DFT results

Formula, System, Method, Mean Bader charge of N [e]
wurtzite GaN with Sr on 12.5% of the cation sites and Ge on 12.5% of the cation sites, "stress-free, one quasi-random Ga36Sr6Ge6N48 cell", r2SCAN+rVV10, -1.67